At the HSE06 ΔSCF on r2SCAN+rVV10 geometries level, a surface O atom (bonded to H and Si, and to Hf of the adsorbate; level with the adsorbate-free surface's top heavy atom) beside the adsorbed product of the step O-Hf(OEt)3* + H2O → O-Hf(OH)(OEt)2* + EtOH (earlier: Hf(OEt)4 monomer binds at O-H and loses OEt as EtOH) on OH-terminated α-cristobalite SiO2(101) bearing 4.9 single Si–OH groups per square nanometer (coverage 0.61 per nm²) (remark: its lab check passed, but had no case like this; the product may have lower forms) shows an O 1s core-electron binding energy (CEBE) from the adsorbate-free substrate's vacuum level on a scale anchored to one measured line of 539.47 eV and an oxygen 1s core-electron binding energy shift (ΔCEBE) from the same level in the substrate of 1.52 eV.
At the detailed balance with unit sticking on r2SCAN+rVV10//rev-vdW-DF2 level, adsorbed SiHI3 on Co/Si-terminated CoSi(100) (remark: the same calculation in rev-vdW-DF2 missed its lab check on binding energies; an adsorbate has partly split; some starts fell apart, so it may be short-lived; the slab's lower magnetic state isn't used) shows a log10 k_des(200 °C) in s⁻¹ of -14.1, a log10 k_des(300 °C) in s⁻¹ of -8.7 and a log10 k_des(400 °C) in s⁻¹ of -4.9.
According to HSE06 on r2SCAN+rVV10 geometries, a free-standing (010) film of 6 cation layers cut from polar orthorhombic (Pca21) Hf0.5Zr0.5O2 (polar axis c, Hf and Zr in alternate planes, 1×2 cell, bare) (remark: this method missed its lab check; it may have no barrier to the lower form; only metastable; the k-mesh can miss a band edge) has an ionisation energy I from bulk Ev (mean of top and bottom faces) of 8.48 eV.
According to r2SCAN+rVV10, HfO2, tetragonal, S.G. P42/nmc, cation sites 12.5% Lu and 12.5% Ta (stress-free, one quasi-random Hf24Lu4Ta4O64 cell) (remark: this method missed its lab check) has a relative energy with respect to the ferroelectric Pca2_1 phase of 38.5 meV per formula unit.
At the r2SCAN-D4/SMD//B3LYP-D4 with no outer waters level, the aqueous conversion of [Co(C3H4N2)(OH)(H2O)4]²⁺ (octahedral, singlet, ligand bound by 1 ring N, protonated at ring N) to [Co(C3H3N2)(H2O)5]²⁺ (octahedral, quintet, ligand bound by 1 ring N) (balanced by liquid water; ligand, in any protonation state: pyrazole) (remark: not checked against measurements) shows a ΔG⦵ at 25 °C of 65.8 kJ mol⁻¹.
At the HSE06 (relaxed in HSE06) level, a single H trapped at an O vacancy in amorphous In–Ga–O with an In:Ga cation ratio of 2:1 (mean over sites) (remark: a learned potential made the glass; not checked against measurements) shows a reaction energy per H for filling the vacancy from H2 gas (negative = favorable), charge state 0 when empty and +1 when filled, Fermi level at the CBM of -0.60 eV.
At the r2SCAN+rVV10 level, the reaction O-H* + WCl5 → O-WCl4* + HCl (first ligand exchange) on hydroxylated (0001) surface of α-Al2O3 with a bridging OH density of 15.3 nm⁻² (1.37 nm² cell) (remark: not checked against measurements) shows an adsorption energy prior to reaction, negative for binding of -1.50 eV and an E(separated products) − E(separated reactants) of -1.22 eV.
According to harmonic transition-state theory on rev-vdW-DF2, cleavage of hydrogen from surface-bound CH3N(CH3)CH2CHNCH3, with CH3N(CH3)CH2CNCH3 and H both staying adsorbed, on CoSi2(111) terminated by silicon (remark: this method missed its lab check on barriers) has a log10 of the rate constant of the forward reaction in s⁻¹ at 200 °C of 9.8, a log10 of the rate constant of the forward reaction in s⁻¹ at 300 °C of 10.4, a log10 of the rate constant of the forward reaction in s⁻¹ at 400 °C of 10.9, a log10 of the reverse rate constant in s⁻¹ at 300 °C, per site at unit coverages of 7.4 and a log10 of the reactive sticking probability at 300 °C of 0.0.
At the DFT-HSE06 level, interstitial Al in hexagonal La2O3 (space group P-3m1) (remark: this charge state isn't settled) shows a shortest Al–O bond length, q = +3 of 1.75 angstrom and a shortest Al–O bond length, q = +1 of 1.82 angstrom.
According to LAK on r2SCAN geometries, a Ga atom (bonded to 5 O; 3.35 Å from the defect) at an O vacancy (charge +2; the missing O was bonded to 2 In and 2 Zn; nearest metals Zn at 2.1 Å, In at 2.3 Å, In at 2.4 Å, Zn at 2.6 Å and Ga at 3.2 Å) in amorphous InGaZnO4 (remark: such values missed their lab check; a learned potential made the glass) has a gallium-71 quadrupolar coupling C_Q of -15.2 MHz.
At the a mean-field microkinetic model on r2SCAN+rVV10//rev-vdW-DF2 (worse than guessing on published processes) level, molybdenum thermal ALD on Mo(110) with Mo((CH3)3CN)2(N(CH3)2)2 in the first half-cycle and Si2H6 in the second (doses: 10 Pa for 2 s then 100 Pa for 10 s, with 5 s purges) (remark: this model missed its lab check; the model has no sink for the precursor's carbon, so any that stays limits growth; saturation is unsure, as dense layers rebuild the surface; no growth of Mo, with solid Si3N4 favoured; that may be false, as this functional puts deposition too far uphill) shows a net Mo deposition per ALD cycle at 100 °C of 0.00 atoms/nm², a net Mo deposition per ALD cycle at 300 °C of 0.00 atoms/nm² and a net Mo deposition per ALD cycle at 400 °C of 0.00 atoms/nm².
At the r2SCAN+rVV10 level, polar orthorhombic (Pca21) HfO2 with Ti on 6.25% of the cation sites ((111) film at -3% biaxial strain, one quasi-random Hf30Ti2O64 cell) (remark: not checked against measurements) shows a mean static dielectric constant at fixed strain of 21.1, a clamped out-of-plane dielectric constant of the film (static) of 23.4, an average high-frequency dielectric constant ε∞ of 4.90, a static k value along the long a-axis at fixed strain of 18.7, an εb at fixed strain (static) of 22.3 and a clamped static relative permittivity along the polar axis c of 22.1.
According to RPBE//r2SCAN+rVV10, the etch step (*Si)2(*SiCl)SiCl + HF(g) → (*Si)2SiClF + *SiHCl (HF breaking the Si-Si dimer bond) on Cl-Si(100) surface (2×1, 1 Cl on each dimer atom) (1.18 nm² cell) (remark: not checked against measurements) has a pre-reaction adsorption energy (negative = favorable) of 0.02 eV and a product energy relative to the separated reactants of 0.21 eV.
According to DFT-r2SCAN, a self-supporting film (orientation (111), thickness 0.78 nm) of ruthenium aluminide (space group Pm-3m, No. 221) (9 atomic layers, both faces Al-terminated, with 6.5 O atoms/nm² adsorbed in an ordered layer on the top face, 300 K, current along [10-1], by projection on atomic spheres) has a fraction of the ballistic conductance carried by the adsorbed O atoms of 9.0 %, a proportion of the total ballistic conductance G_bal in atomic plane 1 from the top (a plane of aluminum) of 1.8 %, a proportion of the total ballistic conductance G_bal in atomic plane 2 from the top (a plane of ruthenium) of 24.5 %, a proportion of the total ballistic conductance G_bal in atomic plane 3 from the top (a plane of aluminum) of 0.9 %, a proportion of the total ballistic conductance G_bal in atomic plane 4 from the top (a plane of ruthenium) of 11.3 % and a proportion of the total ballistic conductance G_bal in atomic plane 5 from the top (a plane of aluminum) of 0.5 %.
At the r2SCAN+rVV10 level, the reaction Si-N + H2O → Si-OH + H-N of one molecule with one Si-N bond in Si2N2O glass (at the bond with the lowest transition state found) (remark: barely checked against measurements; a learned potential made the glass; probably about 0.2 eV too low, to judge by coupled cluster on molecules) shows a ΔE‡ relative to the molecule's lowest minimum beside the bond of 0.41 eV.
At the HSE06 on r2SCAN geometries level, slip by 1/3[1-100] on the (0001) plane in silicon carbide (space group P6_3mc, No. 186) (6H polytype, in the glide set, under 2% compressive biaxial strain in the plane) (remark: not checked against measurements) shows an unstable stacking-fault energy, relaxed only along the normal of 3518 mJ/m² and a γ-surface energy at the full slip vector, atoms relaxed only perpendicular to the slip plane of 2.3 mJ/m².
At the LAK level, CaZn2Al2 (space group I4/mmm, No. 139) (remark: not checked against measurements) shows an areal ballistic conductance for transport normal to the (001) plane of 0.573 ×10¹⁵ S/m², an areal ballistic conductance for transport normal to the (100) plane of 0.633 ×10¹⁵ S/m², an areal ballistic conductance for transport normal to the (110) plane of 0.635 ×10¹⁵ S/m², an areal ballistic conductance for transport normal to the (101) plane of 0.658 ×10¹⁵ S/m², an areal ballistic conductance for transport normal to the (111) plane of 0.643 ×10¹⁵ S/m² and an orientation-averaged ballistic conductance per unit area of 0.639 ×10¹⁵ S/m².
At the r2SCAN-D4//ωB97X-D3(BJ) level, dissociative electron attachment to gas-phase SiHFClI yielding H⁻ and SiFClI (remark: not checked against measurements) shows a thermodynamic threshold energy at 0 K of 2.97 eV.
At the DFT-r2SCAN level, wurtzite AlN doped with 41.7% Y on the cation sites (stress-free, one quasi-random Al28Y20N48 cell) (remark: the same calculation in r2SCAN+rVV10 missed its lab check) shows an electromechanical coupling coefficient k_t² of 16.7 %.
At the r2SCAN+rVV10 level, the etch step *IrF5 + *F → IrF6(g) (the Ir is an adatom, and takes F from the terrace) on Ir(111) + 3.9 F nm⁻² (terrace) (1.02 nm² cell) (remark: not checked against measurements; the open-shell product is less sure) shows a ΔE_rxn (to separated products) of 3.19 eV and a ΔE_des of the volatile product from its most stable adsorbed configuration located of 2.80 eV.
At the RPBE ΔSCF on r2SCAN+rVV10 geometries level, a C atom (bonded to 2 C and F) of intact adsorbed hexafluorobutadiene on bare TiSi2 (001) substrate (C54 phase) (coverage 0.64 per nm²) (remark: not checked against measurements; the thin slab distorts; the surface is metastable, as it has a lower form; at best metastable, as a reacted form is lower) shows a core-level C 1s binding-energy shift (relative to C bonded to 2 C and F in gaseous C4F6, after adding the adsorbate-free surface's work function) of -2.94 eV.
At the HSE06+rVV10 on r2SCAN+rVV10 geometries level, free-standing monolayer 1H-WSe2 with one Se vacancy in the upper face (in a periodic sheet of 80 atoms) shows a highest filled level relative to the vacuum (upper face) of -5.60 eV and a lowest empty level relative to the vacuum (upper face) of -3.85 eV.
According to DFT-HSE06, a Si atom (bonded to 1 H at 1.55 Å, 1 O at 1.68 Å and 3 Si at 2.36 to 2.58 Å; bonded to the added H; 0.6 Å into the Si0.75Ge0.25 from the interface) at interstitial H (charge -1; 0.2 Å into the amorphous SiO2 from the interface) in a stack of SiO2 on Si0.75Ge0.25(001) strained to Si (remark: one small model of the interface; the alloy is an ordered stand-in) has a ground-state IAO charge of Si of 0.59 e.
At the HSE06 on r2SCAN geometries level, an extra Cu atom in OSG (SiCOH) in which one quarter of the bridges are CH2 (Fermi level at mid-gap) (remark: not checked against measurements; the glass is a bond-switching model) shows a stable charge state q of 1 e.
At the PBEsol ΔSCF on r2SCAN geometries level, the Va_O defect in rocksalt magnesium oxide (charge +2, atom: O with 6 Mg at 2.06 to 2.19 Å, 2.9 Å from the defect) (remark: such values missed their lab check) shows an O 1s binding energy shift with respect to the pristine bulk of 0.85 eV.
At the DFT-HSE06 level, oxygen vacancy near the a-SiO2/a-InGaZnO4 interface (model 2) (5.4 Å into the amorphous SiO2 from interface 1, total charge 0, reaction: Si-Si + a free H atom → Si• + H-Si, or a bridge of H) (remark: one path at one site in one model; a doubtful saddle; no saddle lies above both ends; not checked against measurements) shows an energy of the transition state relative to the neutral site alone and a free H atom of 0.21 eV.
At the DFT-HSE06 level, a single Te atom adsorbed on a suspended 2H-MoTe2 monolayer (remark: not checked against measurements) shows a binding energy of the free neutral atom to the sheet (positive if bound) of 1.06 eV.
At the HSE06-D3(BJ)//r2SCAN+rVV10 level, the reaction GaH(g) + NH2* → NH(GaH2)* (insertion in a surface bond) at a surface Ga atom on otherwise H-covered GaN(0001) (H on three top atoms in four, a neighbouring Ga bears H, 1.05 nm² cell) (remark: not checked against measurements; the surface rearranged as it relaxed) shows an adsorption energy prior to reaction, negative for binding of -3.11 eV and a reaction energy from separated reactants to product of -2.17 eV.
According to harmonic transition-state theory on r2SCAN+rVV10//rev-vdW-DF2, the surface reaction SiH3I* → SiH2I* + H* on the Ni-terminated δ-Ni2Si(100) surface (axes b < a < c) (remark: the same calculation in rev-vdW-DF2 missed its lab check on barriers; it probably has a faster way to split) has a log10 of the rate constant of the forward reaction in s⁻¹ at 200 °C of 13.0, a log10 of the rate constant of the forward reaction in s⁻¹ at 300 °C of 13.1, a log10 of the rate constant of the forward reaction in s⁻¹ at 400 °C of 13.1 and a log10 of the reactive sticking probability at 300 °C of 0.0.
At the DFT-r2SCAN level, an O atom (bonded to 2 In and 2 Zn; 3.02 Å from the defect) at an O vacancy holding one H (charge +1; as H on metal; the missing O was bonded to 1 In and 3 Zn; nearest metals Zn at 1.9 Å, In at 1.9 Å, Zn at 2.1 Å, Zn at 2.6 Å and Zn at 3.3 Å) in amorphous In-Zn-O with In:Zn = 1:1 (remark: such values missed their lab check; a learned potential made the glass) shows a nuclear quadrupole coupling constant C_Q of ¹⁷O of 3.59 MHz and an electric field gradient asymmetry parameter of 0.39.
According to unimolecular rate theory on CCSD(T)//PBE0-D3(BJ), gaseous CH3CH(CH3)NCHCHNC(CH2)CH3 (10 Pa in 100 Pa of N2) (remark: the same calculation in ωB97M-V missed its lab check on main-group rates; faster routes may be missing) has a common logarithm of the upper bound to the total one-step unimolecular thermal decomposition rate in s⁻¹ at 100 °C of -23.1, a common logarithm of the upper bound to the total one-step unimolecular thermal decomposition rate in s⁻¹ at 200 °C of -14.2, a common logarithm of the upper bound to the total one-step unimolecular thermal decomposition rate in s⁻¹ at 300 °C of -8.4, a common logarithm of the upper bound to the total one-step unimolecular thermal decomposition rate in s⁻¹ at 400 °C of -4.3 and a minimum possible temperature for the overall single-step unimolecular decomposition rate to reach 0.01 s⁻¹ of 470 °C.
At the LAK ΔSCF on r2SCAN geometries level, an O atom (of a hydroxyl; neighbours Ga at 2.13 Å (which has 5 O), In at 2.24 Å (5 O), In at 2.36 Å (6 O), In at 2.57 Å (6 O); H at 1.011 Å; 1.01 Å from the defect) at interstitial H (charge -1; as a hydroxyl; nearest metals Ga at 2.5 Å, In at 2.6 Å, In at 2.8 Å, In at 2.9 Å and In at 3.0 Å) in amorphous In-Ga oxide (In:Ga = 1:1) (remark: a learned potential made the glass; metals trap two of the electrons, and in HSE06 such forms are almost never as stable as charge +1; includes a lasting rearrangement of the glass; without the cell's charged background, about 0.2 eV higher per unit of positive charge) shows a XPS chemical shift ΔEb of the O 1s level relative to its mean in the defect-free film of 0.74 eV.